Calculated properties

Compound; Symmetry; Functional; Remark; Result
ordered Ge0.25Si0.75O2; Cmmm, no. 65; HSE06@PBE; -; "computed max. energy gap near EF 6.073 eV; computed electronic gap between occupied and empty levels 6.073 eV"
Bi2Sb4Se3Te6; C2/m, no. 12; r2SCAN+D4; doubtful: so small a gap may close between the k-points; computed E_gap 0.08 eV